Computed values

HSE06 on r²SCAN geometries run on low-density non-crystalline InGaZnO4 (mass density 4.75 g/cm³), O atom (bonded to 3 In and 1 Zn at 1.95 to 2.25 Å), quenched, defect-free, sample ID 3 (remark: such values missed their lab check; a learned potential made the glass) finished: C_Q(¹⁷O) = 2.75 MHz
LAK on r²SCAN geometries run on amorphous phase of In-Ga-Zn-O with 1:1:4 cation stoichiometry, O atom (bonded to 1 In and 3 Zn; 2.76 Å from the defect) at interstitial H (charge -1; as H on metal; nearest metals Zn at 1.7 Å, Zn at 1.7 Å, In at 2.8 Å, Ga at 3.0 Å and Zn at 3.4 Å) (remark: such values missed their lab check; a learned potential made the glass; usually not the lowest form at this charge) finished: C_Q(¹⁷O) = 1.89 MHz